We ran r²SCAN ΔSCF on r²SCAN+rVV10 geometries on a Cl atom (bonded to Mo, and to 3 Mo of the surface) of intact adsorbed MoO2Cl2 on pristine molybdenum (110) substrate (at a coverage of 0.89/nm²) (remark: not checked against measurements; partly dissociated, with a bond stretched by over 18%; at best metastable, as a reacted form is lower) and found that its Cl 2p3/2 binding energy shift relative to Cl bonded to Mo in gas-phase MoO₂Cl₂ (work function of the adsorbate-free surface added) is -2.41 eV, its initial-state component of the Cl 2p3/2 binding energy shift with respect to Cl bound to Mo in gaseous MoO₂Cl₂, vacuum-referenced by adding the adsorbate-free surface's work function is 0.55 eV and its screening term in ΔE_B(Cl 2p3/2) relative to Mo-bound Cl in MoO₂Cl₂(g), with the adsorbate-free work function φ added to the Fermi-referenced E_B is -2.96 eV.
When a Cl atom (bonded to Al of the surface) of reacted AlCl3 (split into AlCl2 (on Al and F) and Cl (on Al)) on AlN(0001) slab with three F adatoms per four first-layer Al atoms (at a coverage of 1.00/nm²) is calculated with r²SCAN ΔSCF on r²SCAN+rVV10 geometries (remark: not checked against measurements; the slab has an unscreened polarization field; other products may be lower), the chemical shift ΔE_b of the chlorine 2p3/2 binding energy relative to chlorine bonded to aluminum in AlCl₃ vapour is -1.88 eV, the Cl 2p3/2 CLS in the initial-state approximation, relative to Cl bonded to Al in isolated AlCl₃ molecules is -0.41 eV and the final-state component ΔE_final of the Cl 2p3/2 shift from Cl bonded to Al in AlCl₃ gas is -1.47 eV.
When a Cl atom (in C3H7Cl2Si; bonded to Si; accepting an H bond from O; one of 2 alike) of reacted Si(nPr)Cl3 (split into C3H7Cl2Si (on O) and Cl (on Si)) on dehydrated amorphous SiO₂ with strained, exposed Si sites and 1.4 free OH/nm² (at a coverage of 0.69/nm²) is calculated with r²SCAN ΔSCF on r²SCAN+rVV10 geometries (remark: not checked against measurements; one small patch, and a learned potential made the glass; the surface is metastable, as it has a lower form; other products may be lower), the core-level Cl 2p3/2 binding-energy shift (relative to Cl bonded to Si in gaseous Si(nPr)Cl3) is -0.41 eV, the initial-state part of the Cl 2p3/2 shift (relative to Cl bonded to Si in gaseous Si(nPr)Cl3) is 0.25 eV and the final-state (screening) part of the Cl 2p3/2 shift (relative to Cl bonded to Si in gaseous Si(nPr)Cl3) is -0.66 eV.
We ran RPBE ΔSCF on r²SCAN+rVV10 geometries on a Cl atom (bonded to Al and 2 Ru of the surface) of reacted HCl (split into Cl (on Al and Ru) and H (on Ru)) on bare RuAl(110) surface (at a coverage of 1.00/nm²) (remark: not checked against measurements; other products may be lower) and found that its Cl 2p3/2 binding energy shift relative to Cl bonded to H in gas-phase HCl (work function of the adsorbate-free surface added) is -3.97 eV.